{"compound": "dissociative ionization of gas-phase BCl2Br by electron impact to give BClBr⁺ + Cl + 2e⁻", "method": "r²SCAN-D4//ωB97X-D3(BJ)", "remark": "not checked against measurements", "minimum energy thermochemically required for the reaction at 0 K [eV]": 12.27}